| formula | case | theory | remark | result |
|---|---|---|---|---|
| orthorhombic (oIII, Pca2_1) ZrO₂ with 3.12% of its oxygen sites left vacant without charge compensation | in-plane lattice fixed to that of the (001)-oriented polar phase under -2% biaxial strain, own lowest-energy orientation, Zr₃₂O₆₂ supercell | HSE06 on r2SCAN+rVV10 geometries | not checked against measurements | calculated band gap (counting any defect levels) 2.2 eV |
| O-deficient, Mg-doped monoclinic Hf₀.₇₅Zr₀.₂₅O₂ (P21/c), 3.12% of cation sites holding Mg and 1.56% of O sites empty for charge neutrality | fully relaxed Hf₂₃Zr₈MgO₆₃ supercell, one special quasi-random structure | HSE06 on r2SCAN+rVV10 geometries | not checked against measurements | calculated band gap (counting any defect levels) 5.2 eV |
| polar orthorhombic (Pca21) Hf0.5Zr0.5O2 with La on 6.25% of the cation sites, Ce on 3.12% of the cation sites and compensating vacancies on 1.56% of the O sites | stress-free, one quasi-random Zr15Hf14La2CeO63 cell, lowest unconstrained path found for polarization reversal in 32 formula units | HSE06 on r2SCAN+rVV10 geometries | - | calculated band gap (at the transition state) 4.2 eV |
| perovskite-type CaTiO₃ incorporating 1 Sc on the Ti sublattice and 1 H in the interstices per 8 formula units | lowest-energy configuration found, zero stress, space group P1 | HSE06 on r2SCAN+rVV10 geometries | not checked against measurements | calculated band gap 3.9 eV |
| perovskite (BaZrO₃)_8 cell with N occupying 1 and F occupying 1 of the O positions | stress-free Pmm2 phase, lowest-energy configuration sampled | DD-PBE0 on r2SCAN+rVV10 geometries | not checked against measurements; its symmetry isn't settled | calculated band gap 4.5 eV |
| wurtzite ZnO with Na on 25% of the cation sites and In on 25% of the cation sites | stress-free, one quasi-random Zn24Na12In12O48 cell | DFT-PBEsol | the same calculation in HSE06 missed its lab check | calculated band gap (counting any defect levels) 0.2 eV |
| antiparallel bilayer of H-WTe2 on GaS in AbbA BaB stacking | stacking written from the bottom layer up, anion sites capitalized, lattice mismatch fully accommodated by strain | HSE06 on r2SCAN+rVV10 geometries | not checked against measurements | calculated band gap 1.4 eV |
| Pca2₁ HfO₂ with 6.25% Y on cation sites, compensated by vacancies on 1.56% of O sites | (001) film, biaxial strain ε = -2%, one Hf₃₀Y₂O₆₃ quasirandom cell, lowest-lying unconstrained +P to −P path found, 32 f.u. | HSE06 on r2SCAN+rVV10 geometries | - | calculated band gap (at the transition state) 5.1 eV |